Simulation summary

When an In atom (bonded to 6 O; to 5 O without the defect; 2.80 Å from the defect) at interstitial H (charge -1; as a hydroxyl; nearest metals Ga at 2.3 Å, In at 2.7 Å, In at 2.8 Å, In at 2.9 Å and In at 3.1 Å) in indium gallium oxide (amorphous, 3 In per 1 Ga) is calculated with r2SCAN (remark: such values missed their lab check, which had only other elements; a learned potential made the glass; metals trap two of the electrons, and in HSE06 such forms are almost never as stable as charge +1; includes a lasting rearrangement of the glass), the C_Q (e²qQ/h) of ¹¹⁵In is 149 MHz and the quadrupolar asymmetry is 0.74. When an In atom (bonded to 5 O; to 6 O without the defect; 2.41 Å from the defect) at an O vacancy (charge 0; the missing O was bonded to 2 In and 2 Zn; nearest metals Zn at 1.8 Å, In at 1.9 Å, Zn at 2.1 Å, In at 2.4 Å and Ga at 3.4 Å) in amorphous In-Ga-Zn-O (In:Ga:Zn = 4:2:3) is calculated with LAK on r2SCAN geometries (remark: such values missed their lab check, which had only other elements; a learned potential made the glass), the C_Q (e²qQ/h) of ¹¹⁵In is 276 MHz. We ran r2SCAN on an In atom (bonded to 5 O at 2.06 to 2.41 Å) in amorphous In-Ga-Zn-O (In:Ga:Zn = 4:1:1) (pristine, quenched model 5) (remark: such values missed their lab check, which had only other elements; a learned potential made the glass; the sign means little, as η is near 1) and found that its C_Q (e²qQ/h) of ¹¹⁵In is 206 MHz and its quadrupolar asymmetry is 0.93. When an In atom (bonded to 4 O; 3.23 Å from the defect) at an O vacancy (charge 0; the missing O was bonded to 3 In and 1 Zn; nearest metals In at 1.7 Å, Zn at 1.9 Å, In at 2.5 Å, In at 2.6 Å and In at 3.2 Å) in amorphous In-Ga-Zn-O (In:Ga:Zn = 2:1:3) is calculated with HSE06 on r2SCAN geometries (remark: such values missed their lab check, which had only other elements; a learned potential made the glass; includes a lasting rearrangement of the glass), the C_Q (e²qQ/h) of ¹¹⁵In is -346 MHz. When an In atom (bonded to 5 O; 3.73 Å from the defect) at an O vacancy holding one H (charge -1; as H on metal; the missing O was bonded to 3 In; nearest metals In at 1.8 Å, In at 2.1 Å, In at 2.7 Å, In at 3.5 Å and In at 3.6 Å) in indium zinc oxide (amorphous, 2 In per 1 Zn) is calculated with LAK on r2SCAN geometries (remark: such values missed their lab check, which had only other elements; a learned potential made the glass; it may ionize in a larger cell; metals trap two of the electrons, and in HSE06 such forms are almost never as stable as charge +1), the C_Q (e²qQ/h) of ¹¹⁵In is -192 MHz. When an In atom (bonded to 6 O at 2.09 to 2.49 Å) in amorphous In-Ga-Zn-O (In:Ga:Zn = 10:1:1) (pristine, quenched model 6) is calculated with HSE06 on r2SCAN geometries (remark: such values missed their lab check, which had only other elements; a learned potential made the glass), the C_Q (e²qQ/h) of ¹¹⁵In is 270 MHz. We ran r2SCAN on an In atom (bonded to 6 O; 3.97 Å from the defect) at an O vacancy holding two H (charge +2; as one H on metal and a hydroxyl; the missing O was bonded to 3 In and 1 Zn; nearest metals Zn at 1.7 Å, In at 2.0 Å, In at 2.6 Å, In at 3.0 Å and In at 3.6 Å) in amorphous In-Zn oxide (In:Zn = 1:3) (remark: such values missed their lab check, which had only other elements; a learned potential made the glass) and found that its C_Q (e²qQ/h) of ¹¹⁵In is 211 MHz and its quadrupolar asymmetry is 0.49. We ran LAK on r2SCAN geometries on an In atom (bonded to 5 O; to 6 O without the defect; 3.89 Å from the defect) at an O vacancy (charge 0; the missing O was bonded to 1 In, 1 Ga and 1 Zn; nearest metals Zn at 1.6 Å, Ga at 1.6 Å, In at 2.2 Å, Ga at 3.2 Å and Ga at 3.7 Å) in amorphous In-Ga-Zn oxide (In:Ga:Zn = 3:2:1) (remark: such values missed their lab check, which had only other elements; a learned potential made the glass; the sign means little, as η is near 1) and found that its C_Q (e²qQ/h) of ¹¹⁵In is -215 MHz. When an In atom (bonded to 5 O; to 4 O without the defect; 3.94 Å from the defect) at an O vacancy with one H 3.7 Å away (charge -1; as H on metal; the missing O was bonded to 1 In and 2 Zn; the metals nearest to the vacant site are In at 1.7 Å, Zn at 1.8 Å, Zn at 1.9 Å, Zn at 2.5 Å and Zn at 3.2 Å) in low-density a-InGaZnO4 model with ρ = 5.24 g·cm⁻³ is calculated with HSE06 on r2SCAN geometries (remark: such values missed their lab check, which had only other elements; a learned potential made the glass; metals trap two of the electrons, and in HSE06 such forms are almost never as stable as charge +1; the sign means little, as η is near 1), the C_Q (e²qQ/h) of ¹¹⁵In is -201 MHz. We ran LAK on r2SCAN geometries on an In atom (bonded to 5 O; 3.61 Å from the defect) at an O vacancy holding one H (charge +1; as H on metal; the missing O was bonded to 2 Ga; nearest metals Ga at 1.8 Å, Ga at 2.4 Å, Zn at 2.7 Å, Ga at 2.9 Å and Zn at 3.0 Å) in amorphous In-Ga-Zn-O (In:Ga:Zn = 1:4:1) (remark: such values missed their lab check, which had only other elements; a learned potential made the glass) and found that its C_Q (e²qQ/h) of ¹¹⁵In is 135 MHz. When an In atom (bonded to 5 O; 2.81 Å from the defect) at interstitial H (charge -1; as H on metal; nearest metals In at 1.8 Å, Zn at 1.9 Å, In at 2.8 Å, Zn at 2.9 Å and In at 2.9 Å) in indium zinc oxide (amorphous, 5 In per 1 Zn) is calculated with r2SCAN (remark: such values missed their lab check, which had only other elements; a learned potential made the glass; usually not the lowest form at this charge), the C_Q (e²qQ/h) of ¹¹⁵In is 103 MHz and the quadrupolar asymmetry is 0.35. We ran HSE06 on r2SCAN geometries on an In atom (with a share of the trapped electrons; neighbours O at 2.09, 2.11, 2.25 and 2.33 Å; nearest metal Ga at 2.63 Å; 2.56 Å from the defect) at interstitial H (charge -1; as a hydroxyl; nearest metals Ga at 2.4 Å, In at 2.6 Å, Ga at 2.6 Å, Ga at 2.9 Å and In at 3.2 Å) in indium gallium oxide (amorphous, 1 In per 5 Ga) (remark: such values missed their lab check, which had only other elements; a learned potential made the glass; metals trap two of the electrons, and in HSE06 such forms are almost never as stable as charge +1; includes a lasting rearrangement of the glass) and found that its C_Q (e²qQ/h) of ¹¹⁵In is 461 MHz and its quadrupolar asymmetry is 0.17. When an In atom (bonded to 6 O; 3.91 Å from the defect) at interstitial H (charge -1; as a hydroxyl; nearest metals Zn at 2.2 Å, In at 2.4 Å, In at 2.6 Å, In at 2.8 Å and Ga at 3.3 Å) in amorphous In-Ga-Zn oxide (In:Ga:Zn = 2:3:1) is calculated with r2SCAN (remark: such values missed their lab check, which had only other elements; a learned potential made the glass; metals trap two of the electrons, and in HSE06 such forms are almost never as stable as charge +1), the C_Q (e²qQ/h) of ¹¹⁵In is -156 MHz and the quadrupolar asymmetry is 0.21. When an In atom (bonded to 6 O; 3.82 Å from the defect) at an O vacancy holding two H (charge +2; as one H on metal and a hydroxyl; the missing O was bonded to 1 In and 2 Zn; nearest metals Zn at 1.9 Å, Zn at 2.0 Å, In at 2.2 Å, Zn at 2.7 Å and Zn at 3.1 Å) in amorphous In-Ga-Zn oxide (In:Ga:Zn = 5:1:6) is calculated with HSE06 on r2SCAN geometries (remark: such values missed their lab check, which had only other elements; a learned potential made the glass), the C_Q (e²qQ/h) of ¹¹⁵In is 113 MHz. We ran LAK on r2SCAN geometries on an In atom (bonded to 6 O; 4.00 Å from the defect) at an O vacancy holding one H (charge +1; as H on metal; the missing O was bonded to 2 In and 2 Zn; nearest metals Zn at 1.9 Å, In at 2.1 Å, In at 2.2 Å, Zn at 2.7 Å and Zn at 3.4 Å) in indium zinc oxide (amorphous, 1 In per 2 Zn) (remark: such values missed their lab check, which had only other elements; a learned potential made the glass; includes a lasting rearrangement of the glass) and found that its C_Q (e²qQ/h) of ¹¹⁵In is 288 MHz. When an In atom (bonded to 6 O; 3.60 Å from the defect) at an O vacancy (charge +2; the missing O was bonded to 2 In and 2 Zn; nearest metals In at 2.2 Å, Zn at 2.3 Å, Zn at 2.5 Å, In at 2.7 Å and Zn at 2.9 Å) in indium zinc oxide (amorphous, 1 In per 1 Zn) is calculated with r2SCAN (remark: such values missed their lab check, which had only other elements; a learned potential made the glass; includes a lasting rearrangement of the glass), the C_Q (e²qQ/h) of ¹¹⁵In is -187 MHz and the quadrupolar asymmetry is 0.78.